{"compound": "Hg5ZnCd2S6Se2", "space_group": "#1", "method": "MACE-MPA-0 (machine-learned potential)", "G_VRH [GPa]": 14.45, "VRH-averaged elastic modulus E [GPa]": 39.24, "largest normal-mode wavenumber at the simulation cell's Brillouin-zone center [1/cm]": 264.2, "mixing energy relative to CdZn3S3Se and CdHg3S3Se in the Cm structure [meV atom⁻¹]": 8.410, "ν_VRH": 0.357, "longitudinal sound speed in the polycrystalline material [km/s]": 3.199}
{"compound": "Nb3KRb2O9", "space_group": "#156", "method": "SevenNet-0+D3(BJ) (machine-learned potential)", "G_VRH [GPa]": 27.22, "VRH-averaged elastic modulus E [GPa]": 75.62, "largest normal-mode wavenumber at the simulation cell's Brillouin-zone center [1/cm]": 852.1, "mixing energy relative to KNbO3 and RbNbO3 in the R3m structure [meV atom⁻¹]": 0.682, "ν_VRH": 0.389, "longitudinal sound speed in the polycrystalline material [km/s]": 5.411}
{"compound": "NbTaCl6Br2", "space_group": "#5", "method": "MACE-MPA-0+D3(BJ) (machine-learned potential)", "G_VRH [GPa]": 8.57, "VRH-averaged elastic modulus E [GPa]": 21.26, "largest normal-mode wavenumber at the simulation cell's Brillouin-zone center [1/cm]": 365.1, "mixing energy relative to NbCl3Br and TaCl3Br in the C2/m structure [meV atom⁻¹]": -3.491, "ν_VRH": 0.240}
{"compound": "Cu4Sr4SbAs3", "space_group": "#107", "method": "SevenNet-l3i5 (machine-learned potential)", "G_VRH [GPa]": 19.07, "VRH-averaged elastic modulus E [GPa]": 48.92, "largest normal-mode wavenumber at the simulation cell's Brillouin-zone center [1/cm]": 159.2, "mixing energy relative to SrCuAs and SrCuSb in the P4/nmm structure [meV atom⁻¹]": 11.17, "ν_VRH": 0.282, "longitudinal sound speed in the polycrystalline material [km/s]": 3.359}
{"compound": "AuAg3Ti3", "space_group": "#63", "method": "MACE-MPA-0 (machine-learned potential)", "G_VRH [GPa]": 34.47, "VRH-averaged elastic modulus E [GPa]": 94.18, "largest normal-mode wavenumber at the simulation cell's Brillouin-zone center [1/cm]": 255.9, "mixing energy relative to Ti3Au4 and Ti3Ag4 in the I4/mmm structure [meV atom⁻¹]": -9.713, "ν_VRH": 0.366, "longitudinal sound speed in the polycrystalline material [km/s]": 4.235}
{"compound": "Te4AsP3S2", "space_group": "#8", "method": "PET-OMAD-S+D3(BJ) (machine-learned potential)", "remark": "doubtful: it relaxed to a cell whose proportions differ from the given one's by over 8%", "G_VRH [GPa]": 26.33, "VRH-averaged elastic modulus E [GPa]": 66.65, "largest normal-mode wavenumber at the simulation cell's Brillouin-zone center [1/cm]": 308.1, "mixing energy relative to Te2As2S and Te2P2S in the R-3m structure [meV atom⁻¹]": 6.602, "ν_VRH": 0.266}
{"compound": "V3Se", "space_group": "Pm-3n", "method": "PET-OMat-S (machine-learned potential)", "G_VRH [GPa]": 82.73, "VRH-averaged elastic modulus E [GPa]": 211.9, "c11 [GPa]": 251.3, "c12 [GPa]": 116.3, "c44 [GPa]": 94.78, "ν_VRH": 0.281}
{"compound": "Al3In2P3As2", "space_group": "#8", "method": "PBEsol", "G_VRH [GPa]": 36.92, "VRH-averaged elastic modulus E [GPa]": 94.78, "ν_VRH": 0.284, "empirically predicted hardness H_V [GPa]": 5.574}
{"compound": "rock-salt PbTe", "space_group": "Fm-3m", "method": "PET-OMat-S (machine-learned potential)", "G_VRH [GPa]": 17.68, "VRH-averaged elastic modulus E [GPa]": 45.80, "c11 [GPa]": 90.25, "c12 [GPa]": 10.86, "c44 [GPa]": 9.57, "ν_VRH": 0.295, "measured": "shear modulus 22 GPa (cubic, polycrystal, 293 K), Young's modulus 56.9 GPa, C11 107.5 GPa (single crystal), C12 7.7 GPa (altaite, 298 K), C44 13.22 GPa (altaite, 298 K), Poisson's ratio 0.26"}
{"compound": "Ni2RhSc3SiGe2", "space_group": "#38", "method": "PET-OMat-S (machine-learned potential)", "G_VRH [GPa]": 66.60, "VRH-averaged elastic modulus E [GPa]": 170.4, "largest normal-mode wavenumber at the simulation cell's Brillouin-zone center [1/cm]": 337.5, "mixing energy relative to Sc3RhNi2Ge3 and Sc3RhNi2Si3 in the Amm2 structure [meV atom⁻¹]": -18.50, "ν_VRH": 0.279, "longitudinal sound speed in the polycrystalline material [km/s]": 5.911}
{"compound": "Al2Co4SiGe3", "space_group": "#8", "method": "PET-OMat-S (machine-learned potential)", "G_VRH [GPa]": 70.29, "VRH-averaged elastic modulus E [GPa]": 182.0, "largest normal-mode wavenumber at the simulation cell's Brillouin-zone center [1/cm]": 385.9, "mixing energy relative to Co2AlSi2 and Co2AlGe2 in the P-3m1 structure [meV atom⁻¹]": 6.998, "ν_VRH": 0.294, "longitudinal sound speed in the polycrystalline material [km/s]": 6.022}
{"compound": "CuCs5Sb2", "space_group": "#166", "method": "SevenNet-0 (machine-learned potential)", "G_VRH [GPa]": 7.55, "VRH-averaged elastic modulus E [GPa]": 19.62, "c11 [GPa]": 24.07, "c12 [GPa]": 10.15, "c13 [GPa]": 11.64, "c33 [GPa]": 33.93}
{"compound": "Mg6STe5", "space_group": "#12", "method": "PET-OMat-S (machine-learned potential)", "G_VRH [GPa]": 32.95, "VRH-averaged elastic modulus E [GPa]": 80.37, "largest normal-mode wavenumber at the simulation cell's Brillouin-zone center [1/cm]": 288.7, "ν_VRH": 0.220, "longitudinal sound speed in the polycrystalline material [km/s]": 4.522, "transverse acoustic velocity v_T in polycrystalline form [km/s]": 2.711}
{"compound": "K2TeIBr3", "space_group": "#42", "method": "PET-MAD-S 1.6 (machine-learned potential)", "G_VRH [GPa]": 5.47, "VRH-averaged elastic modulus E [GPa]": 14.13, "largest normal-mode wavenumber at the simulation cell's Brillouin-zone center [1/cm]": 158.0, "mixing energy relative to K2TeI4 and K2TeBr4 in the I4/mmm structure [meV atom⁻¹]": 4.019, "ν_VRH": 0.292, "longitudinal sound speed in the polycrystalline material [km/s]": 2.285}
{"compound": "Ba2SrFeO6", "space_group": "I4/m", "method": "r2SCAN", "remark": "doubtful: the cell is unstable against strain in DFT", "G_VRH [GPa]": 43.75, "VRH-averaged elastic modulus E [GPa]": 116.2, "c11 [GPa]": 167.4, "c12 [GPa]": 110.5, "c13 [GPa]": 58.52, "c33 [GPa]": 219.7}
{"compound": "rock-salt BiY", "method": "PET-OMat-S (machine-learned potential)", "G_VRH [GPa]": 26.07, "VRH-averaged elastic modulus E [GPa]": 66.88, "c11 [GPa]": 118.9, "c12 [GPa]": 17.43, "c44 [GPa]": 16.12, "ν_VRH": 0.283}
{"compound": "LiCsTeCl6", "space_group": "#149", "method": "PBEsol", "G_VRH [GPa]": 5.50, "VRH-averaged elastic modulus E [GPa]": 14.60, "c11 [GPa]": 23.29, "c12 [GPa]": 10.78, "c13 [GPa]": 10.27, "c33 [GPa]": 18.54}
{"compound": "CdI2-type SiS2", "method": "r2SCAN+D3(BJ)", "G_VRH [GPa]": 33.87, "VRH-averaged elastic modulus E [GPa]": 82.14, "c11 [GPa]": 217.1, "c12 [GPa]": 45.71, "c13 [GPa]": 6.71, "c33 [GPa]": 35.23}
{"compound": "Al4CuNi2", "space_group": "#160", "method": "EAM (force field)", "remark": "doubtful: it relaxed to a cell whose proportions differ from the given one's by over 8%", "G_VRH [GPa]": 32.80, "VRH-averaged elastic modulus E [GPa]": 86.95, "c11 [GPa]": 127.2, "c12 [GPa]": 59.17, "c13 [GPa]": 55.89, "c33 [GPa]": 152.9}
{"compound": "Al6NiCuRh4", "space_group": "#12", "method": "PET-OMat-S (machine-learned potential)", "G_VRH [GPa]": 66.75, "VRH-averaged elastic modulus E [GPa]": 176.7, "largest normal-mode wavenumber at the simulation cell's Brillouin-zone center [1/cm]": 357.8, "mixing energy relative to Rh2CuAl3 and Rh2NiAl3 in the Cmmm structure [meV atom⁻¹]": 1.763, "ν_VRH": 0.323, "longitudinal sound speed in the polycrystalline material [km/s]": 5.946}
{"compound": "In3PAs2", "space_group": "#164", "method": "MACE-MPA-0 (machine-learned potential)", "G_VRH [GPa]": 28.69, "VRH-averaged elastic modulus E [GPa]": 75.40, "c11 [GPa]": 104.7, "c12 [GPa]": 46.97, "c13 [GPa]": 52.56, "c33 [GPa]": 95.11}
{"compound": "Hf3TiO8", "space_group": "Immm", "method": "SevenNet-l3i5 (machine-learned potential)", "G_VRH [GPa]": 95.46, "VRH-averaged elastic modulus E [GPa]": 249.0, "mixing energy relative to TiO2 and HfO2 in the P42/mnm structure [meV atom⁻¹]": 17.51, "ν_VRH": 0.304, "longitudinal sound speed in the polycrystalline material [km/s]": 6.488, "transverse acoustic velocity v_T in polycrystalline form [km/s]": 3.441}
{"compound": "Ag8Ga3", "space_group": "C2/m", "method": "MACE-MPA-0 (machine-learned potential)", "G_VRH [GPa]": 13.22, "VRH-averaged elastic modulus E [GPa]": 37.33, "largest normal-mode wavenumber at the simulation cell's Brillouin-zone center [1/cm]": 141.8, "ν_VRH": 0.412, "longitudinal sound speed in the polycrystalline material [km/s]": 3.102, "transverse acoustic velocity v_T in polycrystalline form [km/s]": 1.198}
{"compound": "PtPd3Au2", "space_group": "P4/mmm", "method": "MACE-MPA-0 (machine-learned potential)", "G_VRH [GPa]": 45.73, "VRH-averaged elastic modulus E [GPa]": 125.1, "c11 [GPa]": 226.0, "c12 [GPa]": 100.1, "c13 [GPa]": 144.1, "c33 [GPa]": 193.7}
{"compound": "IrCrTi2", "space_group": "#123", "method": "MACE-MPA-0 (machine-learned potential)", "G_VRH [GPa]": 82.58, "VRH-averaged elastic modulus E [GPa]": 218.4, "c11 [GPa]": 306.1, "c12 [GPa]": 148.9, "c13 [GPa]": 148.7, "c33 [GPa]": 341.5}
{"compound": "Rh4Zr4SbAs3", "space_group": "#215", "method": "HSE06", "G_VRH [GPa]": 69.57, "VRH-averaged elastic modulus E [GPa]": 182.7, "mixing energy relative to ZrRhSb and ZrRhAs in the F-43m structure [meV atom⁻¹]": 18.58, "ν_VRH": 0.313, "longitudinal sound speed in the polycrystalline material [km/s]": 5.582, "transverse acoustic velocity v_T in polycrystalline form [km/s]": 2.911}
{"compound": "Os2RuP12", "space_group": "#2", "method": "PBEsol", "G_VRH [GPa]": 115.0, "VRH-averaged elastic modulus E [GPa]": 282.1, "largest normal-mode wavenumber at the simulation cell's Brillouin-zone center [1/cm]": 534.2, "median ħω of optical transitions [eV]": 4.031, "mixing energy relative to OsP4 and RuP4 in the P-1 structure [meV atom⁻¹]": 1.225, "ν_VRH": 0.227}
{"compound": "Al4Mn8Ti3Ta", "space_group": "#221", "method": "SevenNet-0 (machine-learned potential)", "G_VRH [GPa]": 73.26, "VRH-averaged elastic modulus E [GPa]": 195.4, "largest normal-mode wavenumber at the simulation cell's Brillouin-zone center [1/cm]": 340.8, "mixing energy relative to TiMn2Al and TaMn2Al in the Fm-3m structure [meV atom⁻¹]": -11.17, "ν_VRH": 0.334, "longitudinal sound speed in the polycrystalline material [km/s]": 6.561}
{"compound": "Bi2Al2Pt4ZrHf3", "space_group": "#5", "method": "PET-MAD-S 1.6 (machine-learned potential)", "G_VRH [GPa]": 47.98, "VRH-averaged elastic modulus E [GPa]": 128.1, "largest normal-mode wavenumber at the simulation cell's Brillouin-zone center [1/cm]": 311.7, "mixing energy relative to Zr2Pt2AlBi and Hf2Pt2AlBi in the I-42d structure [meV atom⁻¹]": 1.590, "ν_VRH": 0.335, "longitudinal sound speed in the polycrystalline material [km/s]": 3.971}
{"compound": "CoPtNi3", "space_group": "R3m", "method": "PET-OMat-S (machine-learned potential)", "G_VRH [GPa]": 96.18, "VRH-averaged elastic modulus E [GPa]": 250.2, "c11 [GPa]": 375.7, "c12 [GPa]": 150.6, "c13 [GPa]": 117.9, "c33 [GPa]": 364.3}
{"compound": "In4Au8Zr7Hf", "space_group": "#38", "method": "MACE-MPA-0 (machine-learned potential)", "G_VRH [GPa]": 40.39, "VRH-averaged elastic modulus E [GPa]": 109.1, "largest normal-mode wavenumber at the simulation cell's Brillouin-zone center [1/cm]": 188.7, "mixing energy relative to Hf2Au2In and Zr2Au2In in the P42/mnm structure [meV atom⁻¹]": -0.589, "ν_VRH": 0.350, "longitudinal sound speed in the polycrystalline material [km/s]": 3.921}
{"compound": "Pd3Co2", "space_group": "#166", "method": "MEAM (force field)", "G_VRH [GPa]": 67.74, "VRH-averaged elastic modulus E [GPa]": 184.0, "c11 [GPa]": 314.3, "c12 [GPa]": 165.6, "c13 [GPa]": 158.6, "c33 [GPa]": 349.4}